r2SCAN+rVV10 predicts that TiVS4 (C2/m) has a real part of the dielectric function at 633 nm of 7.4 and an imaginary part of the dielectric function at 633 nm of 15.